First-principles data

single-atom Si adsorbate on the Ru(0001) facet was studied in rev-vdW-DF2, where its adsorbate net charge from Bader charge analysis equals 0.47 e, its ΔWF on adsorption, 1.02 nm² per adsorbate equals -0.10 eV and its highest adsorbate normal-mode frequency (harmonic approximation) equals 327 1/cm.

Within rev-vdW-DF2, MoOF4 adsorbed on the Mo(110) surface precovered with 8.0 × 10^14 O atoms/cm² (1.12 nm² cell) (remark: the layer rearranges into a higher form than its reference, and a lower one may exist) is found to have an adsorbate net charge from Bader charge analysis of -1.95 e, a change in surface work function after adsorption of 0.61 eV and a highest adsorbate normal-mode frequency (harmonic approximation) of 632 1/cm.